| Crystal | Symmetry | Case | Theory | Computed smallest direct gap [eV] |
|---|---|---|---|---|
| ordered Hg<sub>0.75</sub>Zn<sub>0.25</sub>Se<sub>0.5</sub>Te<sub>0.5</sub> | R3m | (11-20) surface, 6.6 Å thick | HSE06 hybrid DFT | 1.618 |
| Sb2STe2 | Pm | sheet, 2 layers | HSE06+D3 | 0.810 |